Calculated properties

underdense amorphous InGaZnO₄ of density 4.75 g/cm³, Zn atom (bonded to 4 O at 1.91 to 1.99 Å), defect-free quenched configuration #6 by r²SCAN (remark: such values missed their lab check; a learned potential made the glass; the sign means little, as η is near 1) => C_Q (e²qQ/h) of ⁶⁷Zn 18.7 MHz, asymmetry ηQ of the quadrupole coupling tensor 0.95